When S replacing N adjacent to a vacant Ga site (SN–VGa) in GaN (charge 0, spin 1, about C1 symmetry, nucleus: Ga with 4 N at 1.93 to 1.95 Å, 1.93 Å from the atom with the most spin) is calculated with HSE06 hybrid DFT (remark: the isotropic part lacks core polarization), the ⁶⁹Ga A-tensor eigenvalue of least magnitude is -51.4 MHz, the intermediate-magnitude principal value of the ⁶⁹Ga hyperfine tensor is -52.6 MHz and the ⁶⁹Ga principal hyperfine coupling constant (largest in magnitude) is -53.3 MHz.